First-principles data

* (100) stannite Ag₂CdGeSe₄ surface, 11.7 Å thick film: DFT-PBEsol theoretical energy gap 0.82 eV
* RbAgH2Br4 (I222): DFT-PBEsol theoretical energy gap 2.88 eV
* Ag1 Ga2 Rh2 (#127): DFT-HSE06 theoretical energy gap 0.00 eV
* Hg3ZnTe4 (I-42m), (100) surface, 6.4 Å film: DFT-HSE06 (remark: doubtful: the cells may differ in a second way, such as a distortion that only some of them made, so their differences needn't come from the stated change) theoretical energy gap 1.86 eV
* (010) Ag2 In1 surface (#62), 6.3 Å thick film: DFT-HSE06 theoretical energy gap 0.00 eV
* (11-20) Co1 Ge1 Mn1 surface (#194), 6.0 Å thick film: DFT-PBEsol theoretical energy gap 0.00 eV
* BaSr8Ca4, (100) film, about 7 Å thick (on the ordered crystal's own axes), with Li for the outermost Ca: HISS theoretical energy gap 0.00 eV
* HfSiC2 (Pmc21), (010) surface, 6.2 Å film: revTPSS theoretical energy gap 0.56 eV
* (10-10) Mg1 Sn1 Yb1 surface (#189), 19.5 Å thick film: DFT-r2SCAN theoretical energy gap 0.00 eV
* (010) O1 Zr2 surface (#58), 8.5 Å thick film: DFT-HSE06 theoretical energy gap 0.00 eV
* (11-20) Al5 Ni1 Pt3 surface (#156), 4.1 Å thick film: DFT-PBEsol theoretical energy gap 0.00 eV
* (100) In3 N2 P1 surface (#44), 5.6 Å thick film: DFT-HSE06 theoretical energy gap 1.39 eV
* SrAgCuGe2 (F222): TM theoretical energy gap 0.00 eV
* (10-10) Ge1 In1 O3 surface (#162), 18.5 Å thick film: DFT-PBEsol theoretical energy gap 1.24 eV
* ordered BaHf₀.₅Ti₀.₅S₃ (#99): DFT-HSE06 theoretical energy gap 0.78 eV
* (100) Hf1 Nb2 Si2 surface (#127), 3.4 Å thick film: r2SCAN+SOC theoretical energy gap 0.00 eV